Computed values

reaction Mo(C6H6)(CO)3(g) + 3/2 O2(g) → Mo(s) + C6H6(g) + 3 CO2(g); optB88-vdW//rev-vdW-DF2 (remark: this method missed its lab check, putting depositions too far uphill); electronic reaction energy: -7.16 eV; reaction free energy with each gas at 1 bar (200 °C): -7.87 eV; reaction free energy with each gas at 1 bar (300 °C): -8.03 eV; reaction free energy with each gas at 1 bar (400 °C): -8.19 eV